First-principles data

Task: estimate the hybrid DFT (HSE06) result for CaLaCo₄As₄ in P4/mmm.
Answer: average DOS within approximately ±0.2 eV of the Fermi level 0.313 states/eV per atom, spin polarization P close to the Fermi level -16.83 %, shear modulus (VRH average) 67.55 GPa, Hill-averaged Young's modulus 165.2 GPa, elastic stiffness coefficient c11 223.2 GPa and elastic stiffness coefficient c12 29.41 GPa